DFT results

MACE-MPA-0 (machine-learned potential) gives tetragonal Sr₄Li₃AgTe₄F₄ in I-42m, tetragonal (-1% uniaxial strain parallel to [110]) a strain energy E_s of 0.498 meV atom⁻¹ and an applied uniaxial stress (σ > 0 for tension) of -0.705 GPa.
r2SCAN+rVV10 predicts that Ge2TeSe in P4/mmm (+1% uniaxial strain along [110], other dimensions held) has a strain energy E_s of 1.228 meV atom⁻¹ and an applied uniaxial stress (σ > 0 for tension) of 1.725 GPa.
MACE-MPA-0 (machine-learned potential) gives monoclinic NbTe2 in C2/m (+3% biaxial strain in the (010) plane) a strain energy E_s of 10.08 meV atom⁻¹ and an average in-plane stress (tensile positive) of 1.697 GPa.
PET-OMat-S+D3(BJ) (machine-learned potential) predicts that HP1-silicon(IV) sulfide in P2₁/c, monoclinic (+3.6% shear deformation between [010] and [100]) has a strain energy E_s of 0.957 meV atom⁻¹ and a shear stress τ of 0.373 GPa.
PET-OMat-S (machine-learned potential) gives trigonal Nb₂CN in P-3m1, trigonal (under biaxial strain of -0.75% in the (10-10) plane) a strain energy E_s of 2.405 meV atom⁻¹ and an average in-plane stress (tensile positive) of -4.556 GPa.
GGA-PBEsol gives monoclinic indium pyrosilicate in C2/m, monoclinic (under biaxial strain of -4.5% in the (010) plane) a strain energy E_s of 37.47 meV atom⁻¹ and an average in-plane stress (tensile positive) of -10.65 GPa.
r²SCAN gives cubic Cs₂NbI₆ in Fm-3m, cubic (under biaxial strain of +2.4% in the (110) plane) a strain energy E_s of 3.080 meV atom⁻¹ and an average in-plane stress (tensile positive) of 0.455 GPa.
MACE-MPA-0 (machine-learned potential) gives orthorhombic Ce₂FeGe₄ in Amm2, orthorhombic (-2% uniaxial strain parallel to [100]) a strain energy E_s of 2.817 meV atom⁻¹ and an applied uniaxial stress (σ > 0 for tension) of -2.175 GPa.
Stillinger-Weber (force field) predicts that rhombohedral Cd₂Hg₃S₅ in R3m, rhombohedral (-1.2% uniaxial strain parallel to [1-100]) has a strain energy E_s of 0.943 meV atom⁻¹ and an applied uniaxial stress (σ > 0 for tension) of -1.001 GPa.
PET-OMat-S (machine-learned potential) gives orthorhombic PtCo₄Ni₃ in Pmm2, orthorhombic (under biaxial strain of +1% in the (010) plane) a strain energy E_s of 1.790 meV atom⁻¹ and an average in-plane stress (tensile positive) of 2.434 GPa.
vdW-DF3-opt2 predicts that wurtzite indium monoantimonide (+1.12% shear deformation between [11-20] and [0001]) has a strain energy E_s of 0.212 meV atom⁻¹ and a shear stress τ of 0.165 GPa.
PET-OMat-S (machine-learned potential) gives tetragonal TiPt₇ in I4/mmm, tetragonal (under biaxial strain of +0.5% in the (001) plane) a strain energy E_s of 0.538 meV atom⁻¹ and an average in-plane stress (tensile positive) of 1.113 GPa.
SCAN+rVV10 gives C40 CrSi2 in P6222 (+1% uniaxial strain along [11-20]) a strain energy E_s of 1.380 meV atom⁻¹ and an applied uniaxial stress (σ > 0 for tension) of 3.874 GPa.
MACE-MPA-0 (machine-learned potential) predicts that monoclinic Pd₂Pt₇AuAg in Cm, monoclinic (under biaxial strain of +0.5% in the (010) plane) has a strain energy E_s of 0.339 meV atom⁻¹ and an average in-plane stress (tensile positive) of 0.671 GPa.
GGA-PBEsol gives tetragonal ScAg₂O₄ in I4₁/a, tetragonal (+1.5% uniaxial strain parallel to [001]) a strain energy E_s of 1.464 meV atom⁻¹ and an applied uniaxial stress (σ > 0 for tension) of 2.820 GPa.
r2SCAN+rVV10 gives monoclinic C₁₂H₁₆CdN₂S₈ in C2/m, monoclinic (under biaxial strain of +0.8% in the (010) plane) a strain energy E_s of 0.134 meV atom⁻¹ and an average in-plane stress (tensile positive) of 0.216 GPa.
GGA-PBEsol gives In6PAs5 in C222 (+3% biaxial strain in the (100) plane) a strain energy E_s of 10.37 meV atom⁻¹ and an average in-plane stress (tensile positive) of 2.082 GPa.
MEAM (force field) gives Pt5Cu in P-62m (+3.6% shear strain between [0001] and [1-100]) a strain energy E_s of 3.210 meV atom⁻¹ and a shear stress τ of 1.944 GPa.
MACE-MPA-0 (machine-learned potential) predicts that Ru2IrO6 in P-3m1 (+0.8% biaxial strain in the (0001) plane) has a strain energy E_s of 1.401 meV atom⁻¹ and an average in-plane stress (tensile positive) of 2.827 GPa.
r2SCAN+D3(BJ) gives triclinic C₄H₈N₁₀O₈ in P-1, triclinic (under biaxial strain of -1.6% in the (010) plane) a strain energy E_s of 0.489 meV atom⁻¹ and an average in-plane stress (tensile positive) of -0.530 GPa.
GGA-PBEsol gives rhombohedral MgCd₄S₃Te₂ in R3m, rhombohedral (+3% uniaxial strain parallel to [0001]) a strain energy E_s of 4.572 meV atom⁻¹ and an applied uniaxial stress (σ > 0 for tension) of 1.861 GPa.
GFN1-xTB (tight binding) predicts that GaAl3SbAs3 in P3m1 (+2.4% biaxial strain in the (0001) plane, other dimensions held) has a strain energy E_s of 11.71 meV atom⁻¹ and an average in-plane stress (tensile positive) of 3.172 GPa.
PET-OMat-S (machine-learned potential) predicts that Fe2CoNi5 in Pmmm (-1.2% uniaxial strain along [001]) has a strain energy E_s of 0.678 meV atom⁻¹ and an applied uniaxial stress (σ > 0 for tension) of -1.626 GPa.
rev-vdW-DF2 gives Fe4STe3 in P4mm (+3% biaxial strain in the (001) plane) a strain energy E_s of 14.91 meV atom⁻¹ and an average in-plane stress (tensile positive) of 3.784 GPa.